Calculated properties

We ran GAM on a Ge substitutional on O (GeO) (site 1 of 2) in orthorhombic perovskite strontium zirconate (space group #62) (1 out of 24) and found that its total magnetization of the cell is 2.001 μ_B and its highest spin moment of any atom is 0.654 μ_B.

When the (010) surface of CSi6Sn (space group #8) (5.5 Å slab) is calculated with HSE06, the theoretical minimum direct band gap is 0.459 eV.

We ran rev-vdW-DF2 on a Pd substitutional on Pt (PdPt) (next to 3 Ca, 3 In, 1 La and 4 Pt) in CaIn2LaPt4 (space group #187) (1 out of 16) and found that its mean density of states in a window of roughly ±0.4 eV centred on EF is 0.438 states/eV per atom.

We ran r2SCAN+D3(BJ) on an Ag substitutional on Mg (AgMg) in Ba2Ga7Mg (space group #115) (1 out of 4) and found that its substitution energy is 0.3 eV.

We ran BEEF-vdW on a neutral Ga vacancy in SrAg3Ga (space group I4mm) (25-atom cell) and found that its mean density of states in a window of roughly ±0.4 eV centred on EF is 0.404 states/eV per atom.

We ran HISS on a neutral Zn vacancy (8-fold site) in Ca2Pt4Zn3Sn (space group P-4m2) (30-atom cell) and found that its mean density of states in a window of roughly ±0.4 eV centred on EF is 0.276 states/eV per atom.

When CuGeNiZn2 (space group #10) is calculated with r2SCAN-L, the mean density of states in a window of roughly ±0.4 eV centred on EF is 0.284 states/eV per atom.

When a neutral Hf-site vacancy (VHf) (site 1 of 2) in C4Hf3NZr2 (space group #166) (30-atom cell, chemical potentials of the pure elements) is calculated with PET-MAD-S 1.6 (machine-learned potential) (remark: doubtful: the cell's symmetry or starting geometry may have kept it from a lower structure), the defect formation enthalpy ΔHf is 8.6 eV.

We ran HSE06 on the (100) surface of ordered Zr0.25Ti0.75N (space group #139) (4.3 Å slab) and found that its theoretical E_gap is 0.0 eV.

When a Li substitutional on Ag (LiAg) in Ag2Ca4GaZn (space group #166) (1 out of 8) is calculated with r²SCAN, the lattice constant a is 5.199 Å, the c is 25.59 Å, the avg. dopant–NN distance (8 neighbors) is 3.256 Å and the volume change per atom is 0.913 %.

We ran HSE06+BSE on a 2D sheet of O3-nickel dioxide (layer number N = 1) and found that its binding energy E_bind of the lowest momentum-direct exciton is 1.239 eV and its EX (lowest bright state) is 2.541 eV.

We ran r2SCAN+SOC on the (010) surface of BBr3Cl2Sc4 (space group #12) (3.6 Å slab) and found that its theoretical minimum direct band gap is 0.476 eV.

We ran r²SCAN on the (010) surface of F5Rb2Ti (space group #71) (6.3 Å slab) and found that its net magnetization is 0.1 Bohr magnetons per atom.

When the (10-10) surface of ScAuSn (space group P63mc) (15.7 Å film) is calculated with r2SCAN+D3(BJ)-ATM, the theoretical E_gap is 0.0 eV.

When the (101) surface of Al3Ir2Mn (space group #123) (11.2 Å slab) is calculated with GGA-PBEsol, the WF is 4.4 eV.

We ran r²SCAN on a Ta substitutional on Sc (TaSc) (site 1 of 2) in C2InSc4Sn (space group #187) (1 out of 16) and found that its mean density of states in a window of roughly ±0.4 eV centred on EF is 0.396 states/eV per atom.

We ran HSE06 on Mg substituting for Ca (site 1 of 2) in Ca2CrN3 (space group P-1) (1 in 12) and found that its theoretical widest DOS gap near the Fermi level EF is 2.029 eV and its theoretical occupied-unoccupied gap is 2.029 eV.

We ran r2SCAN+rVV10 on the (001) surface of Au3LaSr (space group #63) (6.9 Å slab) and found that its mean density of states in a window of roughly ±0.2 eV centred on EF is 0.732 states/eV per atom.

We ran r²SCAN on the (101) surface of La6O2Sn3 (space group #139) (14.3 Å slab) and found that its mean density of states in a window of roughly ±0.2 eV centred on EF is 0.693 states/eV per atom.

We ran HSEsol on the (111) surface of BRh6Sc2 (space group #225) (18.3 Å slab) and found that its theoretical E_gap is 0.0 eV.

When a neutral Ca vacancy in CaLa3Te4 (space group Cmmm) (32-atom cell, from the pure elements) is calculated with MACE-MPA-0 (machine-learned potential), the defect formation enthalpy ΔHf is 1.5 eV.

We ran HSE06 on the (110) surface of Au3Cu2Ge (space group #123) (8.8 Å slab) and found that its theoretical E_gap is 0.0 eV.

We ran r²SCAN on the (110) surface of CoO4V (space group #63) (13.5 Å slab) and found that its ionization potential (IP) is 5.2 eV.

We ran HSE06 on the (100) surface of Ag3Ti2 (space group #129) (6.7 Å slab) and found that its net magnetization is 0.6 Bohr magnetons per atom.

When the (110) surface of TiPdZn2 (space group F-43m) (4.3 Å film) is calculated with HSE06, the theoretical E_gap is 0.0 eV.

We ran SG4 on a neutral Pb interstitial in NaAuPbTe2 (space group P-1) (30-atom cell, from the pure elements) (remark: doubtful: it includes the strain energy of another functional's geometry) and found that its defect formation enthalpy ΔHf is 1.1 eV.

When Mg2Zn2SiGeO8 (space group Cm) is calculated with rigid-ion Morse (force field), the GH is 24.53 GPa, the Hill-averaged Young's modulus is 68.72 GPa, the highest zone-center phonon frequency of the computed cell is 941.9 cm⁻¹, the excess enthalpy over a mechanical mixture of Cm MgZnSiO4 and Cm MgZnGeO4 is 4.730 meV atom⁻¹, the isotropic Poisson ratio (VRH) is 0.401 and the longitudinal sound velocity vl (polycrystalline) is 5.974 km/s.

We ran HSE06 on Fr4Li3NaTe4 (space group #121) and found that its ΔEf is -1.1 eV atom⁻¹.

When Pt4Se8Te2Ti (space group #156) is calculated with r2SCAN+D3(BJ), the mean density of states in a window of roughly ±0.4 eV centred on EF is 0.344 states/eV per atom, the degree of spin polarisation around EF is 13.79 % and the highest spin moment of any atom is 0.174 μ_B.

We ran LDA on a 2D sheet of Cl2OOs (space group #71) (3 layers thick) (remark: doubtful) and found that its WF is 5.2 eV.

When the (001) surface of InLa3Sn3 (space group #12) (14.7 Å slab) is calculated with HSE06, the mean density of states in a window of roughly ±0.2 eV centred on EF is 0.377 states/eV per atom.

When a neutral Ag-site vacancy (VAg) (site 2 of 2) in Ag6BiMg (space group #187) (24-atom cell, chemical potentials of the pure elements) is calculated with r²SCAN, the defect formation enthalpy ΔHf is 0.4 eV.